ZrB₂ in contact with GaN(101̄0) by r2SCAN with HSE06 band edges (remark: this method failed its lab check) → electron barrier 0.55 eV, hole barrier 2.61 eV
AuCu in contact with 6H-SiC(0001) by r2SCAN with HSE06 band edges (remark: this method failed its lab check) → electron barrier 1.31 eV, hole barrier 1.59 eV
α-FeSi₂ in contact with InGaP₂(001) by r2SCAN with HSE06 band edges (remark: this method failed a lab check: a barrier's change between two contacts on one III–V crystal; this method failed a lab check: a barrier's change between two nitrides or other such compounds on Si or Ge) → electron barrier 0.96 eV, hole barrier 0.77 eV
Al₂O₃(112̄0) (corundum structure)/Os(0001) interface by r2SCAN+rVV10 with HSE06 band edges → electron barrier 3.77 eV
TiAl(101) on SrO-ended SrTiO3(001) (cubic perovskite structure) by r2SCAN+rVV10 with HSE06 band edges (remark: the interface didn't stay intact) → electron barrier 0.07 eV
Pd₃Sn in contact with InGaAs₂(110) by r2SCAN with HSE06 band edges (remark: this method failed its lab check) → electron barrier -0.04 eV, hole barrier 0.56 eV
BaWO₄(001) (scheelite type)/Rh(111) interface by r2SCAN+rVV10 with HSE06 band edges → electron barrier 2.42 eV
MgF₂(110) (rutile type)/Ag(001) interface by r2SCAN+rVV10 with HSE06 band edges → electron barrier 2.63 eV
hexagonal Zr(101̄0) on a tetragonal Ga₂Te₅(100) substrate by r2SCAN+rVV10 with HSE06 band edges (remark: this method failed a lab check: a barrier's change between two metals on one substrate) → electron barrier 1.16 eV, hole barrier 0.34 eV
Eu in contact with 3C-SiC(110) by r2SCAN with HSE06 band edges (remark: this method failed its lab check) → electron barrier 0.65 eV, hole barrier 1.57 eV
amorphous Hf0.5Si0.5O1.45N0.36 on 4H-SiC by r2SCAN with hybrid band edges (remark: a learned potential made the glass; this method failed a lab check: barrier for electrons) → electron barrier 1.356 eV
ZrCu₅ in contact with GaN(0001) by r2SCAN with HSE06 band edges (remark: this method failed its lab check) → electron barrier 0.74 eV, hole barrier 2.42 eV
Hf₂Ga in contact with In₂AsP(001) by r2SCAN with HSE06 band edges (remark: this method failed its lab check) → electron barrier -0.12 eV, hole barrier 0.87 eV
HfNi₂Ga in contact with AlGaN₂(0001̄) by r2SCAN with HSE06 band edges (remark: this method failed its lab check) → electron barrier 1.66 eV, hole barrier 2.53 eV
Fm-3m Au(110) on Fd-3m MgAl2O4(110) by r2SCAN+rVV10 with HSE06 band edges (remark: this method failed a lab check: a barrier's change between two metals on one substrate) → electron barrier 3.99 eV, hole barrier 3.28 eV
a-Hf₀.₆Si₀.₄O₂ on a GaAs substrate by r2SCAN with hybrid band edges (remark: a learned potential made the glass; this method failed its lab check) → electron barrier 2.735 eV, hole barrier 3.408 eV
ScCu₂Ga in contact with β-Ga₂O₃(100) by r2SCAN with HSE06 band edges (remark: this method failed its lab check) → electron barrier -0.06 eV, hole barrier 4.25 eV
hexagonal TaB₂(101̄2) on a tetragonal Sr₃Ti₂O₇(001) substrate by r2SCAN+rVV10 with HSE06 band edges (remark: this method failed a lab check: a barrier's change between two metals on one substrate) → electron barrier -0.10 eV, hole barrier 3.55 eV
hexagonal Zr(0001) on a P-AuBr(001) substrate by r2SCAN+rVV10 with HSE06 band edges (remark: this method failed a lab check: a barrier's change between two metals on one substrate) → electron barrier 2.09 eV, hole barrier 0.41 eV
Pm-3m Ni3Si(111) on P63/mmc MoSe2(0001) by r2SCAN+rVV10 with HSE06 band edges (remark: this method failed a lab check: a barrier's change between two metals on one substrate) → electron barrier 0.52 eV, hole barrier 0.88 eV
tetragonal Hf₃Si₂(110) on an orthorhombic Sr₂Nb₂O₇(010) substrate by r2SCAN+rVV10 with HSE06 band edges (remark: this method failed a lab check: a barrier's change between two metals on one substrate) → electron barrier -0.01 eV, hole barrier 4.06 eV
Ca in contact with O-terminated diamond(111) by r2SCAN with HSE06 band edges (remark: this method failed its lab check) → electron barrier 4.19 eV, hole barrier 1.10 eV
HfSi in contact with Si(110), with Sb segregation by r2SCAN with HSE06 band edges (remark: this method failed its lab check) → electron barrier 0.23 eV, hole barrier 0.89 eV
Pt₂Ge in contact with InGaP₂(001) by r2SCAN with HSE06 band edges (remark: this method failed a lab check: a barrier's change between two contacts on one III–V crystal; this method failed a lab check: a barrier's change between two nitrides or other such compounds on Si or Ge) → electron barrier 1.09 eV, hole barrier 0.64 eV